With r2SCAN+rVV10, we obtain for the reaction SiH(NMe2)3 → Si(NMe2)3* + H* (SiH(NMe2)3 = tris(dimethylamino)silane) at a full inhibitor layer of aniline (bound by aniline → C6H6N* + ½ H2; 2.0 per nm²), less one molecule per cell, on bare W(110) (1.48 nm² cell) (remark: not checked against measurements; from a constrained structure, not a true saddle) a transition-state energy relative to the separated reactants of -2.62 eV.
Calculations on LaPd5 (P6/mmm) (r2SCAN structure) with PBEsol yield a ballistic conductance per unit area across the (0001) plane of 0.753 ×10¹⁵ S/m², a ballistic conductance per unit area across the (10-10) plane of 0.497 ×10¹⁵ S/m², a ballistic conductance per unit area across the (11-20) plane of 0.512 ×10¹⁵ S/m² and a ballistic conductance per unit area across the (10-11) plane of 0.710 ×10¹⁵ S/m².